* amorphous In-Ga-Zn-O (In:Ga:Zn = 4:1:1), In atom (bonded to 5 O; 3.78 Å from the defect) at an O vacancy (charge +2; the missing O was bonded to 3 In and 1 Ga; nearest metals Ga at 2.1 Å, In at 2.5 Å, In at 2.5 Å, In at 2.6 Å and Zn at 2.8 Å): r²SCAN (remark: such values missed their lab check, which had only other elements; a learned potential made the glass) quadrupole coupling C_Q of ¹¹⁵In -101 MHz, field-gradient asymmetry η 0.28
* amorphous InGaZnO₄ quenched at 3 K/ps, O atom (neighbours Ga at 1.86 Å (which has 4 O), Ga at 1.98 Å (5 O), In at 2.23 Å (5 O), In at 2.26 Å (5 O); 2.31 Å from the defect) at an O vacancy holding one H (charge +1; as H on metal; the missing O was bonded to 3 In; nearest metals In at 1.9 Å, In at 2.2 Å, In at 2.3 Å, Ga at 2.9 Å and Ga at 3.5 Å): r2SCAN ΔSCF (remark: not checked against measurements; a learned potential made the glass; without the cell's charged background, about 0.2 eV higher per unit of positive charge) core-level O 1s binding-energy shift (relative to its element's mean in the defect-free film) 0.53 eV
* Si, interstitial H neighboring Au at a substitutional site, charge -1, spin 1/2, about C1 symmetry, nucleus: H with 1 Au at 1.62 Å, part of the defect, 2.62 Å from the atom with the most spin: HSE06 principal ¹H hyperfine value (smallest in size) -8.69 MHz, principal ¹H hyperfine value (middle in size) -11.0 MHz, principal ¹H hyperfine value (largest in size) -15.1 MHz
* SiO₂, O knock-on, α-quartz structure, bonded to 2 Si, 180-atom cell at 0 K, kicked along [-0.37 -0.63 1 -0.83], 23° from pointing at a bonded neighbour, on a line that passes 0.6 Å from the Si atom 1.5 Å ahead: r2SCAN molecular dynamics farthest excursion of the struck atom (after a recoil of 11.9 eV) 1.23 Å, farthest excursion of the struck atom (after a recoil of 14.3 eV) 1.46 Å, farthest excursion of the struck atom (after a recoil of 17.2 eV) 1.66 Å, farthest excursion of the struck atom (after a recoil of 20.6 eV) 1.79 Å, farthest excursion of the struck atom (after a recoil of 24.8 eV) 1.70 Å, farthest excursion of the struck atom (after a recoil of 29.7 eV) 2.00 Å
* H interstitial in amorphous In-Ga-Zn-O (In:Ga:Zn = 1:4:1), charge -1, as a hydroxyl whose O is bonded to Ga at 1.85 Å, Ga at 1.87 Å, with the next O 1.41 Å from H: r²SCAN (remark: a learned potential made the glass; this method's wavenumbers just missed their lab check) harmonic O-H stretch wavenumber 1970 cm-1, O-H bond length 1.062 Å, Bader charge of H 0.65 e
* gaseous In(OMe)3⁺, doublet, cation of: trimethoxoindium: ωB97X-D3(BJ) Hirshfeld charge on the In atom 0.96 e, least positive Hirshfeld charge on one methoxo ligand -0.13 e, most positive Hirshfeld charge on one methoxo ligand 0.30 e, Hirshfeld spin population on the In atom 0.02, lowest Hirshfeld spin population on one methoxo ligand 0.00, highest Hirshfeld spin population on one methoxo ligand 0.98
* bare monoclinic ZrO2(-111), ordered monolayer of the thiol C18H38S (R-SH → RS* + H*, R = octadecyl, H* on a surface anion), 4.51 molecules per nm², 2 per cell: optB88-vdW on rev-vdW-DF2 geometries (remark: not checked against measurements; protons moved, so the layer isn't quite the equation's product) reaction energy per molecule (from the uncoated surface and the gas, negative if favourable) -3.22 eV
* F substituting for O in a stack of amorphous ZrO₂ sandwiched between TiN(001) electrodes, with 5.2 nm⁻² of excess O, 1.9 Å from the electrode's outer plane at interface 1, at a site bonded to 1 Ti + 2 Zr, 8.6×10¹³ per cm²: GGA-PBEsol (remark: one site in one model; only its sign was checked against measurements) shift of the electron barrier (positive if the effective work function rises) -0.12 eV
* fcc Cu(111) roughened by a compact island of about half a monolayer of its own atoms, 89 Å² surface cell: PBEsol + Boltzmann transport (remark: the same calculation in r2SCAN missed its lab check) diffuseness 1 - p of electron scattering (share of drift momentum lost, 0 if specular) 0.559, added resistivity times thickness per surface of a thick film 6.46 μΩ cm nm
* bare Ru(0001), C atom (bonded to H, 2 C and Hf; one of 5 alike) of intact adsorbed HfCp2Me2, coverage 0.99 per nm²: r2SCAN ΔSCF on r2SCAN+rVV10 geometries (remark: not checked against measurements; at best metastable, as a reacted form is lower) initial-state part of the C 1s shift (relative to C bonded to H, 2 C and Hf in gaseous HfCp2Me2, after adding the adsorbate-free surface's work function) 1.54 eV
* P42/nmc tetragonal modification of HfO₂, clamped to the polar phase's (001) plane at 0% biaxial strain, in its own lowest orientation: LDA (remark: not checked against measurements) theoretical band gap 4.52 eV
* non-crystalline TiO₂ with 4.1 surface OH groups per square nanometer, tetrakis(dimethylamido)hafnium adsorbed on a full inhibitor layer of (dimethylamino)trimethylsilane (bound by SiMe3(NMe2) + H* → SiC3H9* + C2H7N; 3.4 per nm²), less one molecule per cell,, 1.46 nm² cell, gas at 10 Pa: transition-state theory on r2SCAN+rVV10 (remark: not checked against measurements; one patch of a glass that a learned potential made; with estimated vibrations) log10 of the equilibrium fractional coverage by the intact molecule, ignoring reactions (250 °C) -6.9